DFT results

transition-state theory on rev-vdW-DF2//r²SCAN+rVV10 gives the reaction O-GaMe2* + glycol → O-GaMe(OCH2CH2OH)* + CH4 (co-reactant's ligand exchange; following O-H* + GaMe3 → O-GaMe2* + CH4; the grafted Ga is bonded to one O and one OH of the surface) on α-cristobalite SiO2(101) surface with 4.9 single silanol groups/nm² (lateral cell size 1.63 nm²) (remark: r2SCAN+rVV10 missed its lab check on barriers) a base-10 logarithm of the forward reaction rate constant (s⁻¹) from the adsorbed complex at 100 °C of -2.6, a base-10 logarithm of the forward reaction rate constant (s⁻¹) from the adsorbed complex at 200 °C of 0.5, a base-10 logarithm of the forward reaction rate constant (s⁻¹) from the adsorbed complex at 300 °C of 2.5 and a base-10 logarithm of the forward reaction rate constant (s⁻¹) from the adsorbed complex at 400 °C of 3.9.
transition-state theory on r²SCAN+rVV10 gives the reaction PH2C(CH3)3(g) → PHC(CH3)3* + H* (dissociative adsorption) at neighbouring atoms of two dimers in one row (bare Si and bare Si) on clean Si(001)-2×1 (2.36 nm² cell) (remark: this method missed its lab check on barriers; the path was followed in a higher electronic state) a log10 of the surface reaction rate constant in s⁻¹, starting from the adsorbed state, at 400 °C of 8.7, a log10 of the surface reaction rate constant in s⁻¹, starting from the adsorbed state, at 600 °C of 9.7, a log10 of the surface reaction rate constant in s⁻¹, starting from the adsorbed state, at 800 °C of 10.4 and a log10 of the surface reaction rate constant in s⁻¹, starting from the adsorbed state, at 1000 °C of 10.8.
transition-state theory on r²SCAN+rVV10 predicts that the etch step (*Ge)(*Si)GeCl2 + Cl(g) → (*Ge)GeCl3 + *Si• (Cl• breaking the Ge-Si back bond, from the Ge side; once the site has reacted with 1 Cl2) on Si0.5Ge0.5(100)-(2×1) surface, each dimer atom capped by one Cl (at a site where one Ge atom starts bonded to Cl at 2.18, Cl at 2.27, Si at 2.44, Ge at 2.53 Å, 1.22 nm² cell) (remark: this method missed its lab check on barriers; includes the strain of a crowded layer; one random arrangement of the alloy; semilocal DFT tends to lower or remove radicals' barriers; the path was followed in a higher electronic state; the saddle may be that of another motion) has a log10 of the surface reaction rate constant in s⁻¹ at 25 °C, from the adsorbed state of 7.0, a log10 of the surface reaction rate constant in s⁻¹ at 250 °C, from the adsorbed state of 9.3 and a log10 of the surface reaction rate constant in s⁻¹ at 600 °C, from the adsorbed state of 10.5.
transition-state theory on r²SCAN+rVV10 gives the etch step (*N)2(*NH)Ti(NH2) + HCl(g) → (*N)2(*NH)TiCl + NH3(g) (HCl replacing NH2; Ti in place of the reacting Si atom) on β-Si3N4(0001) surface with 6.0 NH2 groups and 6.0 NH groups per nm² (1.50 nm² slab model) (remark: this method missed its lab check on barriers; a higher saddle may lie on the way; the saddle covers only a later part of the step) a barrier-crossing rate constant from the first point on the reaction path at 25 °C, expressed as log10(k/s⁻¹) of 11.7.